Task: estimate the vdW-DF-cx result for Ti2FeIr2PdZnGa [I212121] (remark: doubtful: it includes the strain energy of another functional's geometry).
Answer: E_mix (ref. Ti2FeIr2PdZn2 and Ti2FeIr2PdGa2, both P-4m2) -3.707 meV atom⁻¹